DFT (PBEsol) predicts that the asymmetric 44.4° grain boundary (1 -11 5)/(-1 -1 1) (Σ21) in fcc Cu (remark: not checked against measurements) has an E_GB of 0.96 J m⁻².
r²SCAN-D4//ωB97X-D3(BJ) predicts that electron-impact dissociative attachment of GaFCl₂ gas forming GaFCl and Cl⁻ (remark: not checked against measurements) has a reaction threshold energy from thermochemistry at 0 K of 0.50 eV.
HSE06 ΔSCF on r²SCAN geometries gives Ti_Hf in HfZrO₄ (HZO) (Pc) (polar orthorhombic phase, Hf and Zr in alternate (001) planes, charge 0, atom: O with 1 Ti at 1.87 Å, 1 Hf at 2.21 Å and 1 Zr at 2.26 Å, 1.9 Å from the defect) (remark: such values missed their lab check) an O 1s core-level shift relative to the same site in the perfect crystal of 0.06 eV and an O 1s core-level shift with respect to the site-averaged pristine bulk value of -0.18 eV.
r²SCAN-D4//ωB97X-D3(BJ) gives the vapor-phase elimination of atomic F from RhF₃ to give RhF₂ (remark: not checked against measurements) a bond cleavage energy at 0 K of 3.09 eV.
RPBE//rev-vdW-DF2 gives CF₃ on CO-precovered Rh(111) (4.0 CO/nm²) (cell cross-section 1.01 nm^2) (remark: the same calculation in rev-vdW-DF2 missed its lab check on clean surfaces) a formation energy relative to HF(g), CH₄(g) and H₂(g) of 3.20 eV and a ΔE_ads relative to the clean surface (positive = weaker adsorption) of 0.21 eV.
scalar-relativistic r²SCAN gives an isolated pair of neutral He and Hg atoms (lowest electronic state found, positive if the Hg end is positive) a dipole moment at a separation of 0.8 Å of -2.74 D, a dipole moment at a separation of 0.9 Å of -3.52 D, a dipole moment at a separation of 1 Å of -4.03 D, a dipole moment at a separation of 1.1 Å of -4.15 D, a dipole moment at a separation of 1.2 Å of -3.95 D and a dipole moment at a separation of 1.3 Å of -3.61 D.
r2SCAN meta-GGA gives In_Hf in HfO₂ (hafnium oxide) (Pca2₁) (remark: this charge state isn't settled) a closest indium–oxygen distance, charge state -3 of 2.17 Å and a distance of the In atom from the lattice site, charge -3 of 0.21 Å.
r2SCAN meta-GGA gives an O atom (bonded to 1 In, 1 Ga and 2 Zn; 3.93 Å from the defect) at interstitial H (charge +1; as a hydroxyl; nearest metals Zn at 2.5 Å, Zn at 2.6 Å, Zn at 2.6 Å, Zn at 2.9 Å and Zn at 3.0 Å) in amorphous InGaZnO_x (In/Ga/Zn molar ratio 1/1/2) (remark: such values missed their lab check; a learned potential made the glass; includes a lasting rearrangement of the glass) a ¹⁷O C_Q of -2.53 MHz and a quadrupole asymmetry parameter η of 0.44.